Simulation summary

| Crystal | Symmetry | Method | Remark | Magnetization M [μB per atom] |
|---|---|---|---|---|
| clinocervantite (SbO2) | - | r2SCAN+rVV10 | - | 0.00 |
| tetragonal Cr2MnP | #121 | PBE | - | 0.34 |
| TlHgF2 | C2/m | r2SCAN+rVV10 | - | 0.00 |
| hexagonal LaNiP | #194 | PBE | - | 0.00 |
| tetragonal Na2Re2BAs2 | #139 | r2SCAN | - | 0.07 |
| CsEuF3 | Pnma | r2SCAN | the magnetic order is undecided | 1.40 |
| hexagonal TiO2 | #194 | PBE | - | 0.00 |
| InSeBr | R3m | PBE | - | 0.00 |